First-principles data

We ran r²SCAN on NpK2RbO4 in P4/mmm, #123 and found that its formation energy is -2.36 eV per atom.
When Zr5Pb3Bi in P63/mcm (no spin) is calculated with r²SCAN, the formation energy is -0.40 eV per atom.
We ran r²SCAN on Li2Pd2PtO7 in C2/m and found that its formation energy is -0.94 eV per atom.
We ran r²SCAN+rVV10 on KHgF3 in Pnma and found that its formation energy is -2.20 eV per atom.
When vacancy-ordered double perovskite HfCs2Br6 is calculated with HSEsol, the formation energy is -1.86 eV per atom. As measured, it has a formation enthalpy of -1793 kJ/mol (298 K).
When Al2TaO5F in C2/m is calculated with r²SCAN+D4, the formation energy is -3.33 eV per atom.
When Sr3TeO6 in P21/c, #14 is calculated with GGA-PBE, the formation energy is -2.31 eV per atom.
We ran r²SCAN+rVV10 on C3H7O3Br in P1, #1 and found that its formation energy is -0.40 eV per atom.